Calculated properties

formula, space group, case, theory, remark, "transition level above the bulk valence band (+1/0, in the bulk) [eV]"
InP (indium(III) phosphide), F-43m, "C_In at the P core of the 90° Shockley partial dislocation, Burgers vector 1/6⟨112⟩, line along ⟨110⟩, glide plane (111), core structure: glide set, with the double-period reconstruction, one defect per 16.7 Å of line", r2SCAN, not checked against measurements, 0.73